Computed values

compound & symmetry & case & method & remark & substitutional energy [eV] \\
\hline
SiSn & Cm, No. 8 & In$_{Si}$ (site 5 of 5), 1 in every 15 substituted & BLYP & doubtful: it includes the strain energy of another functional's geometry & 0.1 \\
Ge$_{3}$Si$_{3}$N$_{8}$ & Pm, No. 6 & Bi$_{Si}$ (site 1 of 3), 1 in every 6 substituted & DFT (r2SCAN) & doubtful: it includes the strain energy of another functional's geometry & 7.8 \\
In$_{2}$PAs & C222, No. 21 & Si$_{As}$, biaxially strained by +1% in the (110) plane ({100} in cubic notation), substituted fraction 1/8 & MACE-MPA-0 (machine-learned potential) & - & 1.2 \\
Ga3AlP2As2 & P1 & Cd substituting for Al, 1 in 4 & MACE-MPA-0+D3(BJ) (machine-learned potential) & - & 1.2 \\
TiWAl$_{6}$ & C2/m, No. 12 & Ga$_{Al}$ (next to 8 Al, 2 Ti and 2 W), 1 in every 18 substituted & LAK & doubtful: it includes the strain energy of another functional's geometry & 0.2 \\
Al6Sb5As & Pm & Te substituting for Sb (site 2 of 5), 1 in 10 & r2SCAN+D4 & doubtful: it includes the strain energy of another functional's geometry & 0.6 \\
NbMoS$_{4}$ & Cm, No. 8 & Bi$_{S}$ (site 1 of 4), 1 in every 24 substituted & DFT-LDA & doubtful: it includes the strain energy of another functional's geometry & 1.8 \\
Pt & - & Ag$_{Pt}$, 1 in every 27 substituted & DFT (PBE) & - & 0.1 \\
GaAlP$_{2}$ & R3m, No. 160 & In$_{Al}$, 1 in every 7 substituted & PET-OMat-S (machine-learned potential) & - & 0.5 \\
AsSb3STe2Se3 & Cm & Si substituting for Sb (next to 2 S, 2 Se and 1 Te), 1 in 9 & MACE-MPA-0+D3(BJ) (machine-learned potential) & - & 0.5 \\
W$_{2}$MoSi$_{6}$ & C222, No. 21 & Nb$_{Mo}$, 1 in every 4 substituted & DFT (r2SCAN) & - & -0.3 \\
Sc$_{4}$Ir$_{7}$Si$_{6}$ & Im-3m, No. 229 & Ge$_{Si}$, 1 in every 12 substituted & DFT (PBE) & - & 0.5 \\
MgSeO & R3, No. 146 & N$_{O}$ (site 2 of 2), 1 in every 8 substituted & LAK & doubtful: it includes the strain energy of another functional's geometry & 4.0 \\
Zr$_{2}$W$_{2}$C$_{3}$ & R3m, No. 160 & Fe$_{W}$ (site 1 of 2), 1 in every 8 substituted & WC & doubtful: it includes the strain energy of another functional's geometry & 1.1 \\
In2Te3 & R-3m & As substituting for Te (6-fold site), 1 in 21 & PBE+D3(BJ) & - & 0.8 \\
W$_{3}$MoSe$_{8}$ & P-6m2, No. 187 & Sb$_{W}$ (site 2 of 2), 1 in every 9 substituted & DFT-LDA & doubtful: it includes the strain energy of another functional's geometry & 4.5 \\